DFT results

With r²SCAN, we obtain for triclinic In2P2S2Te5Se (P1, #1) (+0.5% uniaxial strain along [010]) a lowest optical phonon frequency at Γ (imaginary shown as negative) of 29.47 1/cm.

With PBEsol, we obtain for rhombohedral MgLa2GeO6 (R-3, #148) (+1% uniaxial strain along [11-20]) (remark: doubtful: the cells may differ in a second way, such as a distortion that only some of them made, so their differences needn't come from the stated change) a strain energy of 0.242 meV/atom.

With PET-OMat-S (machine-learned potential), we obtain for monoclinic In-Bi-Pt compound In6BiPt3 (Cm, #8) a formation energy per atom of -0.3 eV atom⁻¹.

Calculations on cubic Ta-W compound Ta3W5 (Im-3m, #229) with r²SCAN yield a volume of 17 A^3/atom.

Calculations on cubic KPF6 (Fm-3m, #225) with vdW-DF3-opt1 yield a calculated direct gap E_g,dir of 7.136 eV.

Calculations on tetragonal Cs-Ba-Sr-Bi compound Cs4Ba3SrBi4 (I-42m, #121) with PBE0+SOC yield a bulk modulus of 12 GPa.

Calculations on Cd2Zn2STe3 (Pm) with HSE06 yield a calculated energy gap of 0.9 eV.

Calculations on orthorhombic Ca2IrRhN2 (calcium iridium rhodium nitride) (Pmmm, #47) with r²SCAN yield a cell parameter a of 3.721 angstrom, a b lattice parameter of 3.747 angstrom, a unit-cell parameter c of 6.978 angstrom, a volumetric mass density of 6.883 g/cm3, a mean distance to the closest neighbouring atom of 2.094 angstrom and an Ir–neighbour distance averaged over the 2 closest atoms of 1.861 angstrom.

With PBEsol, we obtain for TiMoN (Pmn21) (remark: without LO-TO splitting) a highest optical phonon frequency at Γ of 614 1/cm.

With r²SCAN0+SOC, we obtain for rhombohedral Ga7As3Sb4 (R3m, #160) (on the lattice of In7As3Sb4) (remark: doubtful: the k-mesh, or the interpolation on it, may be too coarse) a calculated direct gap E_g,dir of 0.382 eV.

Calculations on monoclinic BaSrGe4Sb4 (P2/m, #10) with vdW-DF3-opt1 yield a volume of 29 A^3/atom.

Calculations on rhombohedral ordered PbSe0.8Te0.2 (R-3m, #166) with PBEsol yield a calculated energy gap of 0.3 eV.

Calculations on monoclinic MgHgTeSe (Cm, #8) with PBEsol yield a formation energy per atom of -0.6 eV atom⁻¹.

With HSE12, we obtain for monoclinic N2S3O2 (C2/c, #15) a calculated energy gap of 2.5 eV.

With PET-MAD-S 1.6 (machine-learned potential), we obtain for Al3In2As5 (Imm2) a volume of 25 A^3/atom.

With r²SCAN, we obtain for tetragonal CsRbCa2Sb2 (cesium rubidium calcium antimonide) (P4mm, #99) a formation energy per atom of -1.0 eV atom⁻¹.

Calculations on monoclinic HfSnPtSe6 (hafnium tin platinum selenide) (Cm, #8) (on the lattice of TiSnPtSe6) with GW (G₀W₀@HSE06) yield a calculated direct gap E_g,dir of 1.768 eV.

Calculations on rhombohedral MgScAlO4 (magnesium scandium aluminum oxide) (R3m, #160) with r²SCAN yield a volume of 11 A^3/atom.

With r²SCAN, we obtain for AlIn3Te4 (Pm-3m) a volumetric mass density of 6.316 g/cm3, a mean distance to the closest neighbouring atom of 3.072 angstrom, a cell parameter a of 6.143 angstrom, an In–neighbour distance averaged over the 6 closest atoms of 3.072 angstrom and an Al–neighbour distance averaged over the 6 closest atoms of 3.072 angstrom.

Calculations on AuSi (Pnma) (on the lattice of AuAl) with SevenNet-0 (machine-learned potential) (remark: doubtful: it relaxed to a cell whose proportions differ from the given one's by over 8%; without LO-TO splitting) yield a highest optical phonon frequency at Γ of 308 1/cm.

Calculations on monoclinic Ga5NPAs3 (Cm, #8) with r²SCAN+D3(BJ)-ATM yield a m_e* of 0.06 m_e.

With rMS-RPBEl, we obtain for tetragonal Ba-Sr-Zn compound Ba2SrZn (P4/mmm, #123) a volume of 49 A^3/atom.

Calculations on trigonal SrCdS2O8 (P-3m1, #164) with MACE-MPA-0 (machine-learned potential) yield a lowest optical phonon frequency at Γ (imaginary shown as negative) of -56.37 1/cm.

With HSE06, we obtain for CoAu2CuSn2 (Immm) (remark: not the ground state) a calculated energy gap of 0.0 eV.

Calculations on Al4Se5S (P1) with PBEsol yield a bulk modulus of 33 GPa.

With SCAN, we obtain for hexagonal Ta-Au compound TaAu3 (P-6m2, #187) a volume of 17 A^3/atom.

With r²SCAN, we obtain for trigonal CsYSe2 (cesium yttrium selenide) (P-3m1, #164) a volume of 33 A^3/atom.

With HSE06, we obtain for trigonal SnGe5Se5Te (P3m1, #156) (at 1.5 GPa) a cell parameter a of 3.992 angstrom, a unit-cell parameter c of 20.64 angstrom, a volumetric mass density of 5.854 g/cm3, a mean distance to the closest neighbouring atom of 2.700 angstrom, a smallest first-neighbour distance of selenium of 2.654 angstrom and a longest Se bond length in the first coordination shell of 3.034 angstrom.

Calculations on triclinic C2F6O3 (P-1, #2) (at 1.5 GPa) with r²SCAN+D3(BJ) (remark: without LO-TO splitting) yield a highest optical phonon frequency at Γ of 1285 1/cm.

With HSE06, we obtain for orthorhombic Cu2CdTiS2Se2 (Fmm2, #42) (on the lattice of Cu2ZnTiS2Se2) a lowest optical phonon frequency at Γ (imaginary shown as negative) of 43.43 1/cm.

With PBEsol, we obtain for orthorhombic Ir-Ru compound Ir2Ru (Immm, #71) an intrinsic resistivity at 300 K of 7 μΩ-cm.

With RS-DDH, we obtain for CdInAlSe4 (I-4) a calculated direct gap E_g,dir of 2.508 eV.